[r2SCAN] Ba2InO3Cl (space group P4/nmm, #129): lattice parameter a = 4.238 Å, cell length c = 15.07 Å, crystal density = 5.804 g/cm^3, ⟨dNN⟩ = 2.421 Å